First-principles data

Calculations on a free-standing (100) film of 6 cation layers cut from non-polar orthorhombic (Pbcn) ZrO2 (indexed on a 5.0 × 5.6 × 5.2 Å cell, with 1 × (O replaced by 2 F) on each face per 29 Å² cell) with r2SCAN+rVV10 (remark: not checked against measurements) yield an energy of the crystal that it was cut from relative to the bulk monoclinic (P21/c) phase of 142.5 meV per cation. Calculations on a free-standing (101) slab of polar orthorhombic (Pca21) Hf0.5Zr0.5O2 with 8 cation layers (polar axis c, Hf and Zr in alternate planes, with 1 × (3 O replaced by 2 N) on each face per 37 Å² cell, faces named by its polarization as cut) with HSE06 on r2SCAN+rVV10 geometries (remark: not checked against measurements) yield an energy of the crystal that it was cut from relative to the bulk monoclinic (P21/c) phase of 66.5 meV per cation.